Compound & Symmetry & Case & experimental value & Theory & Remark & Result \\
\hline
CoGaAl & F-43m & - & - & DFT (r2SCAN) & - & electronic DOS in a window of about ±0.2 eV centered on the Fermi energy 0.634 states/eV per atom; ⟨vF⟩ 5.755 10⁵ m/s; isotropic shear modulus μ (Hill approximation) 50.13 GPa; Hill-averaged Young's modulus 133.3 GPa; stiffness matrix element C11 195.0 GPa; stiffness matrix element C12 98.41 GPa \\
Sb2SeTe2 & - & two-dimensional crystal, isotropic in-plane strain of +0.5% & - & WC & doubtful & electron affinity 4.19 eV \\
SnGe2SiO8 & Cmm2 & -2% equibiaxial strain in (001) & - & MACE-MPA-0+D3(BJ) (machine-learned potential) & - & volume per atom 9.5 Å³/atom \\
B1 KH & - & - & refractive index = 1.453 (at 589 nm, 298 K) & DFT (r2SCAN) & - & direction-averaged optical dielectric constant 2.573; orientationally averaged refractive index in the long-wavelength limit 1.604; Δn (ne − no) 0.000 \\
PtGa4 & Ccce & - & - & DFT (PBEsol) & - & density 8.894 g cm⁻³; average nearest-neighbor distance 2.570 angstrom; lattice parameter along the a axis 5.599 angstrom; unit-cell parameter b 11.54 angstrom; unit-cell edge length c 5.478 angstrom; average nearest-neighbor distance at the 4-coordinate Ga site 2.632 angstrom \\
LaFeIn2 & Cmmm & - & - & revPBE & - & formation energy per atom -0.14 eV/atom \\
SnCuO2 & - & two-dimensional crystal & - & DFT (PBE) & - & WF 5.15 eV \\
TbFe6Al6 & Immm & - & - & DFT (PBE) & - & lattice parameter along the a axis 4.989 angstrom; unit-cell parameter b 8.513 angstrom; unit-cell edge length c 8.637 angstrom \\
BaCaTi2O6 & P4mm & - & - & rigid-ion Morse (force field) & doubtful: it relaxed to a cell whose proportions differ from the given one's by over 8% & volume per atom 12.1 Å³/atom \\
Ba2Si3Ge & C222 & - & - & DFT (PBEsol) & - & electronic DOS in a window of about ±0.4 eV centered on the Fermi energy 0.334 states/eV per atom; total-energy difference E − E(ordered Imm2) -1.863 meV/atom \\
Ni4AlAs3 & P-3m1 & ordered P-3m1 structure with 12% unlike-atom pairs & - & DFT (PBEsol) & - & volume per atom 13.8 Å³/atom \\
GaInPSb & Pmm2 & - & - & WC & - & softest optical mode frequency at q = 0 (negative if unstable) 51.29 cm^-1 \\
YScTa2O8 & C2 & - & - & MACE-MPA-0 (machine-learned potential) & - & formation energy per atom -3.35 eV/atom \\
CdHgSeTe & P3m1 & - & - & MACE-MPA-0+D3(BJ) (machine-learned potential) & - & formation energy per atom -0.28 eV/atom \\
layered perovskite K2MnF4 & - & +1% equibiaxial strain in (001) & unstrained K2MnF4 (K2NiF4 type, I4/mmm): ordered moment = 4.54 μB (single crystal, for Mn, 4.2 K, neutron scattering) & DFT (PBEsol) & - & largest local magnetic moment (spin contribution) 4.061 μ_B; strain energy Es 0.751 meV/atom; ⟨σ∥⟩ (tension positive) 0.750 GPa \\
GeF4 & I4/mmm & under 2 GPa pressure & - & RPBE+D3 & - & hole effective mass (harmonic mean over directions) 2.579 m_e \\